Computed values

crystal; system; theory; remark; nuclear quadrupole coupling constant C_Q of ⁷³Ge [MHz]; net unpaired spin inside the atomic Voronoi polyhedron [electrons]
α-quartz germanium dioxide; F-F pair (F_O–F_O), charge -1, spin 1/2, about C1 symmetry, nucleus: Ge with 2 O at 1.82 Å, 1 F at 1.83 Å and 1 Ge at 2.67 Å, with the most spin; r2SCAN on HSE06 geometries; this charge is never the stable one; 55.9; 0.288